DFT results

Li2Mg3CdSc2Te8 (C2) | r2SCAN (remark: doubtful: it includes the strain energy of another functional's geometry) | formation energy referenced to the I-42m phases of LiCd₂ScTe₄ and LiMg₂ScTe₄: 0.167 meV per atom
monoclinic LiMgCdScTe₄ (No. 5) | r2SCAN (remark: doubtful: it includes the strain energy of another functional's geometry) | formation energy referenced to the I-42m phases of LiCd₂ScTe₄ and LiMg₂ScTe₄: 0.481 meV per atom